* suspended 6-cation-layer-thick TiO2 membrane cut parallel to the (001) plane of anatase (I41/amd), 2×2 surface unit cell, area 57 Å², H2O adsorbed on both sides, 6 on each: r²SCAN+rVV10 (remark: not checked against measurements; these methods wrongly put other TiO2 phases below rutile) total energy referenced to the bulk P42/mnm rutile phase and isolated H2O molecules (T = 0 K) -153.2 meV per cation, E_bulk(parent crystal) − E_bulk(rutile, P42/mnm) -4.3 meV per cation